{"compound": "V9S8", "space_group": "P1", "method": "DFT-r2SCAN", "elastic constant C45 [GPa]": -0.1, "elastic constant C46 [GPa]": 2.0, "elastic constant C56 [GPa]": 0.0}
{"compound": "NiGeS3", "space_group": "C2/m", "method": "r²SCAN+rVV10", "elastic constant C46 [GPa]": 3.0}
{"compound": "ZnCr₂O₆", "space_group": "C2/m, No. 12", "method": "r²SCAN+U", "elastic constant C11 [GPa]": 67.4, "elastic constant C12 [GPa]": 27.3, "elastic constant C13 [GPa]": 21.3, "elastic constant C22 [GPa]": 164, "elastic constant C23 [GPa]": 87.3, "elastic constant C33 [GPa]": 90.1}
{"compound": "C₁₁H₁₁CuNO₇", "space_group": "P1̄, No. 2", "method": "r²SCAN+rVV10", "elastic constant C44 [GPa]": 9.7, "elastic constant C55 [GPa]": 8.9, "elastic constant C66 [GPa]": 18.3, "elastic constant C14 [GPa]": 1.5, "elastic constant C15 [GPa]": -2.2, "elastic constant C16 [GPa]": -11.8}